Crystal; Space group; System; Method; Theoretical band gap Eg [eV]
GeBiTe3; P-31m; -; evGW0@r²SCAN; 0.91
trigonal TiTa6Nb2(0001) surface; P-3m1; 17.0 Å film; HSE06 hybrid DFT; 0.00
rhombohedral Y5Sc3P8; R-3m; -; DFT-LDA; 0.00
monoclinic SiTe2; P2_1/c; nanosheet, 1 layer; HSE06+D3; 2.21
hexagonal CeRhPb; P-62m; -; HSE06 hybrid DFT; 0.00
monoclinic Sc5NO5(100) surface; C2/m; 14.0 Å film; HSE06 hybrid DFT; 0.00
Y2ZnAl; Fm-3m; -; HISS; 0.00
monoclinic Hf8C2N3; C2/m; -; r2SCAN meta-GGA; 0.00